DFT results

1. the reaction MoO2(acac)2* → MoO(acac)2* + O* on Mo(110) precovered with 14.3 Zn per nm², 1.75 nm² cell, acac: acetylacetonate: harmonic transition-state theory on RPBE//rev-vdW-DF2 (remark: may be too fast, as any rise to the separated fragments isn't counted; the reactant is unbound in this method, so this means little) log10 kf(200 °C) in s⁻¹ -10.0, log10 kf(300 °C) in s⁻¹ -6.1, log10 kf(400 °C) in s⁻¹ -3.4
2. reaction Ru(PhEt)(chd)* + O* → Ru(chd)* + cyclo[C(CH2CH3)(O)CHCHCHCHCH]* on Ru(0001) precovered with 5.0 O per nm², 1.59 nm² cell, PhEt: ethylbenzene, chd: 1,3-cyclohexadiene: harmonic transition-state theory on rev-vdW-DF2 (remark: this method missed its lab check on clean surfaces' barriers; only an estimate, as no saddle converged; may be too fast, as any rise to the separated fragments isn't counted) log10 of the forward rate constant in site⁻¹ s⁻¹ at 200 °C and unit coverages -11.3, log10 of the forward rate constant in site⁻¹ s⁻¹ at 300 °C and unit coverages -6.9, log10 of the forward rate constant in site⁻¹ s⁻¹ at 400 °C and unit coverages -3.8
3. reaction Ir(MeCp)(cod)* → Ir(MeCp)* + cod* on Ir(111) precovered with 7.4 O per nm², 1.61 nm² cell, cod: 1,5-cyclooctadiene: harmonic transition-state theory on RPBE//rev-vdW-DF2 (remark: includes a transfer of charge that depends on the cell, and is probably overstated; DFT didn't follow the whole path; may be too fast, as any rise to the separated fragments isn't counted; the reactant is unbound in this method, so this means little) log10 kf(200 °C) in s⁻¹ -7.8, log10 kf(300 °C) in s⁻¹ -4.0, log10 kf(400 °C) in s⁻¹ -1.4
4. decomposition of surface-bound CH₃CH₂I to surface-bound CH₃CHI and H on Rh(111) with 5.0 coadsorbed I atoms per nm², surface cell area 1.01 nm²: harmonic transition-state theory on rev-vdW-DF2 (remark: this method missed its lab check on clean surfaces' barriers) log10 kf(200 °C) in s⁻¹ 3.0, log10 kf(300 °C) in s⁻¹ 4.6, log10 kf(400 °C) in s⁻¹ 5.8, common logarithm of the rate constant of the back reaction in s⁻¹ per site, at 300 °C and unit coverages 6.8, log10 of the probability of reaction per impinging gas molecule at 300 °C, provided the layer does not block it -7.6
5. Al(CH₃)₃* + ZrBr₄* → Al(CH₃)₃Br* + ZrBr₃* over Al-terminated ZrAl₃(110) in the D0_23 structure: harmonic transition-state theory on rev-vdW-DF2 (remark: this method missed its lab check on barriers; close to its periodic image, so may depend on the cell's size) log10 of the forward rate constant in site⁻¹ s⁻¹ at 200 °C and unit coverages -4.1, log10 of the forward rate constant in site⁻¹ s⁻¹ at 300 °C and unit coverages -1.1, log10 of the forward rate constant in site⁻¹ s⁻¹ at 400 °C and unit coverages 1.0, common logarithm of the rate constant of the back reaction in s⁻¹ per site, at 300 °C and unit coverages 5.2
6. the reaction CH2CHCC* → CHCHCC* + H* on Si/Ti-terminated C54-TiSi2(131) (axes a < b < c): harmonic transition-state theory on rev-vdW-DF2 (remark: this method missed its lab check on barriers) log10 kf(200 °C) in s⁻¹ 7.3, log10 kf(300 °C) in s⁻¹ 8.2, log10 kf(400 °C) in s⁻¹ 8.8, common logarithm of the rate constant of the back reaction in s⁻¹ per site, at 300 °C and unit coverages 9.3